According to r²SCAN, InGa3O6 in No. 8 has a constant-volume specific heat capacity at 298 K of 0.447 J g⁻¹ K⁻¹.
According to r²SCAN, SrNiC2 in No. 38 (remark: signs depend on the cell's orientation) has an e15 of -0.09 C/m2, an e24 of -0.12 C/m2, an e31 of 0.36 C/m2, an e32 of 0.66 C/m2 and an e33 of -0.21 C/m2.